Computed values

SrCaGe (P4/nmm), (100) surface, 17.1 Å film by HSE06 => EA 2.5 eV